formula	symmetry	system	theory	result
Pt2Ge2TeSe	P2_1	[010] axis strained uniaxially by +1%	r2SCAN meta-GGA	energy relative to the unstrained cell 1.284 meV/atom; uniaxial stress, positive in tension 2.188 GPa
YSc6InN8	C2/m	ε_biax = +2% in the (001) plane	DFT (PBEsol)	volume 12 Å³ per atom
MgGeO3	P2_1/m	-	r2SCAN+D3(BJ)	hole mass (harmonic mean over directions) 3.560 m_e
Fe5Al3	Immm	-	PET-OMat-S (machine-learned potential)	volume 12 Å³ per atom